First-principles data

## amorphous In-Ga-Zn-O (In:Ga:Zn = 1:2:1), In atom (bonded to 6 O; 3.60 Å from the defect) at interstitial H (charge -1; as H on metal; nearest metals In at 1.7 Å, Ga at 2.5 Å, Ga at 3.1 Å, Ga at 3.1 Å and In at 3.2 Å)
LAK on r2SCAN geometries results
remark: such values missed their lab check, which had only other elements; a learned potential made the glass; usually not the lowest form at this charge
¹¹⁵In NMR quadrupolar coupling parameter C_Q: 241 MHz